Simulation summary

At the r2SCAN+rVV10 level, an S atom (bonded to 4 Mo of the surface) of reacted COS (split into CO (on Mo) and S (on Mo)) on bare Mo(110) (coverage 0.89 per nm²) (remark: other products may be lower) shows a distance from S to the nearest surface Mo atom of 2.38 Å, a d_max(S–Mo) to the surface of 2.75 Å and a height h above the top non-H atom of the adsorbate-free slab of 1.7 Å.